Calculated properties

DFT-PBE run on Cd2Te3Zn (space group P3m1, trigonal), under biaxial strain of -1.2% in the (0001) plane finished: computed Eg (direct) = 0.575 eV
LAK run on MnFeAs (space group P-62m) finished: net magnetic moment μ = 1.62 μB per atom